DFT results

Formula; Symmetry; Case; Functional; Remark; Result; experiment
ScCrO4; I4_1/amd; non-spin-polarized; DFT-LDA; -; density of states within about 0.4 eV of the Fermi level 0.767 states/eV per atom; -
KRb2Ag3O6; C2/m; ordered C2/m structure with 33% unlike-atom pairs; HSE06 hybrid DFT; -; "density 5.068 g/cm³; mean distance to the nearest neighbour 2.231 Å; lattice constant a 9.719 Å; lattice constant b 11.99 Å; lattice constant c 8.189 Å; β of the conventional cell 120.1 °"; -
β1-K2UF6; -; -; DFT (PBEsol); -; formation energy -3.26 eV/atom; -
C6F8O4; P-1; uniaxial strain ∥ [100]: +3%; rVV10; -; "energy relative to the unstrained cell 0.553 meV/atom; uniaxial stress, positive in tension 0.474 GPa"; -
gamma-La; -; at a pressure of 2 GPa; DFT (PBEsol); -; "density of states within about 0.2 eV of the Fermi level 2.688 states/eV per atom; mean Fermi velocity 3.370 10⁵ m/s; elastic constant C11 -10.14 GPa; elastic constant C12 56.18 GPa; elastic constant C44 5.17 GPa"; La (bcc, Im-3m) at ambient pressure: C44 = 10 GPa (bcc phase, stabilised by temperature)
ordered In0.6Ga0.4P; C2; -; DFT (PBEsol); -; mean electron effective mass 0.07 m_e; -
MgSc2N; P6_3/mmc; -; HSE06 hybrid DFT; -; density of states within about 0.2 eV of the Fermi level 0.680 states/eV per atom; -
HoSe; I4/mmm; under uniaxial strain of +3% in the [100] direction, other dimensions fixed; PBEsol+SOC; -; net magnetic moment 0.00 μB/atom; -
perovskite LuNiO3; Pnma; -; HSE06 hybrid DFT; -; calculated band gap 0.00 eV; -
Ti5Mo3; P4/mmm; uniaxial strain ∥ [001]: -0.75%; HSE06 hybrid DFT; -; volume 16.3 Å³/atom; -
NiO; R-3m; under uniaxial strain of +1.5% in the [1-100] direction, other dimensions fixed; DFT (PBEsol); doubtful; hole mass (harmonic mean over directions) 0.920 m_e; unstrained NiO (rocksalt, Fm-3m): hole mass = 6 m_e
Pt3TiTeSe7; Cm; -; DFT-LDA; -; density of states within about 0.4 eV of the Fermi level 0.270 states/eV per atom; -